Calculated properties

K2NaIrBr6 (R-3)
functional: r2SCAN+rVV10 shifted to the HSE06 gap
refractive index n (λ → ∞): 1.92
ion-clamped dielectric constant: 3.70
n at 589 nm: 2.00
birefringence in the long-wavelength limit: 0.003
birefringence at a wavelength of 589 nm: 0.008
Abbe coefficient: 15

HfZrRh (I4mm)
functional: r²SCAN
ρλ figure of merit along the worst transport axis: 16.4 ×10⁻¹⁶ Ω m²

orthorhombic Ba2CeGaS5 (barium cerium gallium sulfide) (Cmc2_1)
functional: HSE06
calculated band-gap energy: 2.11 eV

hexagonal YMgAl intermetallic (P-62m)
functional: r²SCAN
cell volume per atom: 23.7 A^3/atom

triclinic BaAg2IrBr8 (barium silver iridium bromide) (P-1)
functional: r2SCAN+rVV10
ρλ figure of merit along the worst transport axis: 152 ×10⁻¹⁶ Ω m²

Sc3CoAl3Ge2 (P-62m)
functional: r²SCAN
reflectivity for light of wavelength 450 nm: 52 %
reflectivity for light of wavelength 550 nm: 47 %
reflectivity for light of wavelength 633 nm: 50 %
reflectivity for light of wavelength 650 nm: 51 %

monoclinic La8RuGa2 intermetallic (C2/m)
functional: r²SCAN
perceptual lightness L*: 83
a* (CIELAB colour): 0.00
b* (CIELAB color): -1
CIELAB chroma: 1

triclinic Na4NpO4(OH)3·2H2O (P-1)
functional: r²SCAN
VB1–VB2 splitting: 0.00 eV

monoclinic Pt3Sn2Ge2 (platinum tin germanide) (C2/m)
functional: r²SCAN
density of states at the Fermi level: 0.33 per eV per atom

tetragonal La2MgPt4Sb3 (lanthanum magnesium platinum antimonide) (P-4m2)
functional: r²SCAN
density of states at the Fermi level: 0.46 per eV per atom

hexagonal WAl2 intermetallic (P6_422)
functional: r²SCAN
ρ: 8.67 g cm⁻³

monoclinic K3SnSe3 (potassium tin selenide) (P2_1/c)
functional: r2SCAN+rVV10
cell volume per atom: 32.8 A^3/atom